amorphous InGaZnO4 quenched at 3 K/ps, In atom (bonded to 6 O; 3.57 Å from the defect) at an O vacancy (charge 0; the missing O was bonded to 2 In and 1 Ga; nearest metals Ga at 1.6 Å, In at 1.8 Å, In at 2.4 Å, Ga at 3.3 Å and Zn at 3.4 Å) by LAK on r²SCAN geometries (remark: such values missed their lab check, which had only other elements; a learned potential made the glass) -> QCC C_Q for In-115 196 MHz